First-principles data

r²SCAN gives PtInAl in P4/nmm a net magnetic moment μ of 0.00 μB/atom.